DFT results

compound & symmetry & system & theory & result \\
\hline
ordered CoGa0.75Al0.25 (110) surface & P4/mmm & 6.0 Å thin film & PBEsol & average nearest-neighbor distance 2.414 Å; slab thickness between the outermost nuclei 4.340 Å; shortest interatomic distance 2.362 Å \\
RhTi2 (001) surface & I4/mmm & 4.8 Å thin film & r2SCAN & average nearest-neighbor distance 2.577 Å; slab thickness between the outermost nuclei 2.822 Å; shortest interatomic distance 2.577 Å \\
AsCoHfZr & - & (100)-oriented film, ≈10-Å-thick layer with the outermost As substituted by Bi, indices in the ordered crystal's lattice basis & PBEsol & average nearest-neighbor distance 2.558 Å; geometric thickness (center to center of the outermost atoms) 9.819 Å; distance from a substituent to the closest unsubstituted atom of the slab 2.774 Å \\
Bi2Ca6Pd & - & (10-10)-oriented film, ≈7-Å-thick layer with the outermost Ca substituted by Sr, indices in the ordered crystal's lattice basis & PBEsol & average nearest-neighbor distance 3.124 Å; geometric thickness (center to center of the outermost atoms) 6.196 Å; distance from a substituent to the closest unsubstituted atom of the slab 3.204 Å \\
Mo3Ti (010) surface & P21/m & 6.6 Å thin film & r2SCAN & average nearest-neighbor distance 2.634 Å; slab thickness between the outermost nuclei 4.452 Å; shortest interatomic distance 2.587 Å \\
CdHg3S2Te2 (11-20) surface & R3m & 8.7 Å thin film & r2SCAN & average nearest-neighbor distance 2.597 Å; slab thickness between the outermost nuclei 7.792 Å; shortest interatomic distance 2.455 Å \\
LaNiRhSn2 (100) surface & P4/nmm & 8.8 Å thin film & r2SCAN & average nearest-neighbor distance 2.662 Å; slab thickness between the outermost nuclei 7.171 Å; shortest interatomic distance 2.493 Å \\
Mo4W5 (100) surface & C2/m & 18.9 Å thin film & r2SCAN & average nearest-neighbor distance 2.687 Å; slab thickness between the outermost nuclei 17.05 Å; shortest interatomic distance 2.596 Å \\
InGa3AlP5 & Imm2 & (100) surface, 7.8 Å film & PBEsol & average nearest-neighbor distance 2.356 Å; slab thickness between the outermost nuclei 6.480 Å; shortest interatomic distance 2.318 Å \\
WMo & P4/nmm & (100) surface, 8.9 Å film & r2SCAN & average nearest-neighbor distance 2.660 Å; slab thickness between the outermost nuclei 6.594 Å; shortest interatomic distance 2.650 Å \\
Ca3In4Ni4 & - & (001)-oriented film, ≈8-Å-thick layer with the outermost In substituted by Tl, indices in the ordered crystal's lattice basis & PBEsol & average nearest-neighbor distance 2.660 Å; geometric thickness (center to center of the outermost atoms) 7.206 Å; distance from a substituent to the closest unsubstituted atom of the slab 2.624 Å \\
Al2B2Ru3 (100) surface & Cmmm & 6.0 Å thin film & r2SCAN & average nearest-neighbor distance 2.176 Å; slab thickness between the outermost nuclei 4.833 Å; shortest interatomic distance 1.773 Å \\
PSeYZr (11-20) surface & R3m & 3.8 Å thin film & r2SCAN & average nearest-neighbor distance 2.549 Å; slab thickness between the outermost nuclei 2.859 Å; shortest interatomic distance 2.455 Å \\
In3SbS6 & P21/m & (010) surface, 5.8 Å film & r2SCAN & average nearest-neighbor distance 2.420 Å; slab thickness between the outermost nuclei 4.357 Å; shortest interatomic distance 2.328 Å \\
Ge2Nb2Ta (101) surface & P4/mbm & 9.4 Å thin film & r2SCAN & average nearest-neighbor distance 2.580 Å; slab thickness between the outermost nuclei 8.870 Å; shortest interatomic distance 2.492 Å \\
CK2N2 (100) surface & C2/m & 8.1 Å thin film & HSE06 & average nearest-neighbor distance 1.850 Å; slab thickness between the outermost nuclei 7.472 Å; shortest interatomic distance 1.229 Å \\
PdSnSe4 & C2/m & sheet, 1 layer & HSE06+D3 & average nearest-neighbor distance 2.537 Å; geometric thickness (center to center of the outermost atoms) 2.999 Å; a-axis length 3.744 Å; length of lattice vector b 6.430 Å \\
CuNiSi2Y (100) surface & I-4m2 & 7.9 Å thin film & r2SCAN & average nearest-neighbor distance 2.409 Å; slab thickness between the outermost nuclei 6.230 Å; shortest interatomic distance 2.232 Å \\
CrHf2In (110) surface & P4/mmm & 6.9 Å thin film & PBEsol & average nearest-neighbor distance 2.770 Å; slab thickness between the outermost nuclei 4.970 Å; shortest interatomic distance 2.615 Å \\
GeSr & - & (001)-oriented film, thickness ≈ 10 Å, Ca substituted for the outermost Sr & PBEsol & average nearest-neighbor distance 2.880 Å; geometric thickness (center to center of the outermost atoms) 8.410 Å; distance from a substituent to the closest unsubstituted atom of the slab 3.183 Å \\
Al3Pt2 & - & (11-20)-oriented film, thickness ≈ 8 Å, Cu substituted for the outermost Al & PBEsol & average nearest-neighbor distance 2.464 Å; geometric thickness (center to center of the outermost atoms) 6.150 Å; distance from a substituent to the closest unsubstituted atom of the slab 2.542 Å \\
AgIn2PSe2 (100) surface & I-4m2 & 8.4 Å thin film & r2SCAN & average nearest-neighbor distance 2.549 Å; slab thickness between the outermost nuclei 7.104 Å; shortest interatomic distance 2.470 Å \\
Fe3Co2Pd & P4/mmm & (110) surface, 7.7 Å film & r2SCAN & average nearest-neighbor distance 2.438 Å; slab thickness between the outermost nuclei 5.980 Å; shortest interatomic distance 2.369 Å \\
Ta2NbIn2Se6 & R32 & (10-11) surface, 15.2 Å film & r2SCAN & average nearest-neighbor distance 2.635 Å; slab thickness between the outermost nuclei 14.92 Å; shortest interatomic distance 2.452 Å \\